DFT results

r²SCAN on r²SCAN+rVV10 geometries predicts that intact adsorbed SiH3(NiPr2) on α-cristobalite SiO2(101) with 4.9 single silanols per nm² (coverage 0.61 per nm²) has a shift of the vacuum level by the adsorbate (relative to the adsorbate-free surface) of -0.51 eV.